First-principles data

r²SCAN+rVV10 run on Pb2ZrO4 (#139) finished: shear modulus G = 39.5 GPa, Young's modulus (Y) = 96.3 GPa
r2SCAN run on ZrRu2Zn (#225) finished: mean atomic volume = 15 Å³ per atom